DFT results

[WC] tetragonal HfMoGa6 [P4/mmm, No. 123], Ta-for-Hf substitution, on 1 of 4 sublattice sites (remark: doubtful: it includes the strain energy of another functional's geometry): substitution energy E_sub = 0.89 eV
[rev-vdW-DF2] monoclinic ZrTi2SnSe8 [P2/m, No. 10], 2D sheet, 1L: ΔE_f = -0.86 eV per atom
[r²SCAN+rVV10] Na2MnSnBr6 [R3], neutral Br-on-Sn antisite, 40-atom cell, from the pure elements (remark: doubtful): ΔE_f = 3.07 eV
[r2SCAN] monoclinic RaN2 [C2/c, No. 15]: length of lattice vector a = 7.351 Å, b lattice parameter = 4.521 Å, c-axis length = 7.538 Å, volumetric mass density = 6.972 g/cm^3, mean nearest-neighbour distance = 1.733 Å, lattice angle β of the conventional cell = 105.0 deg
[r2SCAN] orthorhombic WRuCu2Al6 [Amm2, No. 38], (010) surface, film 8.5 angstroms in thickness: E_surf = 1.48 J/m²
[HSE06] orthorhombic ScAgZrS4 [Imma, No. 74], neutral vacancy on the S sublattice (next to 1 Ag, 1 Sc and 2 Zr), relative to the pure elements, supercell of 28 atoms (remark: doubtful: it includes the strain energy of another functional's geometry): ΔE_f = 3.43 eV
[SOGGA] tetragonal silver aluminium telluride (AgAlTe2) [I-42d, No. 122], Ni-for-Ag substitution, on 1 of 8 sublattice sites: substitution energy E_sub = 0.79 eV
[PBEsol] monoclinic La5Sn2O12 [C2/m, No. 12], neutral vacancy on the O sublattice (site 3 of 4), 38-atom supercell: average nearest-neighbor outward relaxation at the defect site = 0.246 Å, maximum change in position of a host atom = 0.367 Å
[PBEsol] Hf5Co4Pd [P4/mmm]: average volume per atom = 15.6 Å³ per atom
[MACE-MPA-0 (machine-learned potential)] Cu3Ni3Sb2 [Fmmm]: shear modulus (VRH average) = 42.65 GPa, modulus of elasticity (Hill average) = 115.4 GPa, Γ-point frequency of the computational cell's topmost phonon branch = 203.5 cm⁻¹, ν (Hill average) = 0.352, longitudinal wave velocity of the polycrystalline aggregate = 4.510 km s⁻¹, S-wave velocity of the polycrystalline material = 2.153 km s⁻¹
[HSE06] trigonal CeTi2O6 [P-31m, No. 162], (11-20) surface, film 10.1 angstroms in thickness: E_vac − E_VBM = 8.12 eV
[HSE06] CsFeS2O8 [P-3], N substituting for O (2-fold site), 12.5% N (remark: not the ground state): theoretical largest gap near E_F = 2.402 eV, theoretical HOMO-LUMO gap = 2.255 eV, net μ_spin per cell = 4 μ_B, largest local spin magnetic moment μ_spin = 4.075 μ_B